the gas-phase reaction HfCpCl3 + Si(NH2)(OSiH3)3 → Hf(NHSi(OSiH3)3)Cl3 + CpH, second reactant: a molecular model of an amino group on oxide; surface modeled: silicon oxynitride by transition-state theory with Eckart tunneling on ωB97M-V//ωB97X-D3(BJ) (remark: not checked against measurements; another of the model's groups binds in the highest saddle, which may lie too low) → log10 of the rate constant in cm³ molecule⁻¹ s⁻¹ (100 °C, high-pressure limit) -29.9, log10 of the rate constant in cm³ molecule⁻¹ s⁻¹ (200 °C, high-pressure limit) -27.6, log10 of the rate constant in cm³ molecule⁻¹ s⁻¹ (300 °C, high-pressure limit) -26.0, log10 of the rate constant in cm³ molecule⁻¹ s⁻¹ (400 °C, high-pressure limit) -24.8
gas-phase reaction Mo(cyclo[CH2CHCHCHCHCHCH])(CO)2 + SiH3NHSiH3 → MoH(cyclo[CH2CHCHCHCHCHCH])(N(SiH3)2)(CO)2, second reactant: a molecular model of an imide bridge; surface modeled: silicon nitride by transition-state theory with Eckart tunneling on ωB97M-V//ωB97X-D3(BJ) (remark: not checked against measurements) → log10 of the rate constant in cm³ molecule⁻¹ s⁻¹ (100 °C, high-pressure limit) -16.5, log10 of the rate constant in cm³ molecule⁻¹ s⁻¹ (200 °C, high-pressure limit) -16.4, log10 of the rate constant in cm³ molecule⁻¹ s⁻¹ (300 °C, high-pressure limit) -16.3, log10 of the rate constant in cm³ molecule⁻¹ s⁻¹ (400 °C, high-pressure limit) -16.2
gas-phase oxidative addition Ru(tmm)(CO)2 + SiH2Cl2 → Ru(SiH2Cl)(tmm)Cl(CO)2, tmm: trimethylenemethane by transition-state theory with Eckart tunneling on ωB97M-V//ωB97X-D3(BJ) (remark: this method missed its lab check on rates; overstated, as the saddle lies below the reactants; may be far slower at low pressure; the pair may be trapped as a complex) → log10 of the rate constant in cm³ molecule⁻¹ s⁻¹ (100 °C, high-pressure limit) -13.7, log10 of the rate constant in cm³ molecule⁻¹ s⁻¹ (200 °C, high-pressure limit) -14.2, log10 of the rate constant in cm³ molecule⁻¹ s⁻¹ (300 °C, high-pressure limit) -14.4, log10 of the rate constant in cm³ molecule⁻¹ s⁻¹ (400 °C, high-pressure limit) -14.6
gas-phase abstraction Ir(MeCp)(cod) + CH3 → Ir(cyclo[CH2CH2CHCHCH2CHCHCH])(MeCp) + CH4, cod: 1,5-cyclooctadiene by transition-state theory with Eckart tunneling on r2SCAN-D4//ωB97X-D3(BJ) (remark: not checked against measurements) → log10 of the rate constant in cm³ molecule⁻¹ s⁻¹ (100 °C, high-pressure limit) -15.4, log10 of the rate constant in cm³ molecule⁻¹ s⁻¹ (200 °C, high-pressure limit) -15.0, log10 of the rate constant in cm³ molecule⁻¹ s⁻¹ (300 °C, high-pressure limit) -14.7, log10 of the rate constant in cm³ molecule⁻¹ s⁻¹ (400 °C, high-pressure limit) -14.4